crystal & symmetry & theory & result \\
\hline
hexagonal YAuSi & P-6m2 & DFT (r2SCAN) & nearest neighbours (Au–Si) 2.44 Å; nearest neighbours (Y–Au) 3.17 Å \\
ZrF4 & P42/m & DFT (r2SCAN) & nearest neighbours (Zr–F) 2.04 Å \\
AgZnF5 & P21/c & DFT (r2SCAN) & nearest neighbours (Zn–F) 1.88 Å; nearest neighbours (Ag–F) 1.93 Å \\
rhombohedral YHf2Zn9 & R-3m & DFT (r2SCAN) & nearest neighbours (Zn–Zn) 2.54 Å; nearest neighbours (Hf–Zn) 2.97 Å; nearest neighbours (Y–Zn) 3.01 Å \\
monoclinic ZrTi4Ir & C2/m & DFT (r2SCAN) & nearest neighbours (Ti–Ir) 2.58 Å; nearest neighbours (Ti–Ti) 2.71 Å; nearest neighbours (Zr–Ir) 2.78 Å \\
tetragonal V2CrFe & P4/mmm & DFT (r2SCAN) & nearest neighbours (V–Cr) 2.54 Å; nearest neighbours (V–Fe) 2.54 Å \\
Sc2MgIr5B2 & P4/mbm & DFT (r2SCAN) & nearest neighbours (Ir–B) 2.17 Å; nearest neighbours (Sc–B) 2.64 Å; nearest neighbours (Mg–Ir) 2.66 Å \\
Hf4Co3Cu & Pmm2 & DFT (r2SCAN) & nearest neighbours (Hf–Co) 2.56 Å; nearest neighbours (Co–Cu) 2.59 Å \\